Calculations on the Ba-Zn-Sn compound Ba4Zn4Sn19 in I-43m, #217 with r²SCAN yield an average volume per atom of 30.9 A^3/atom.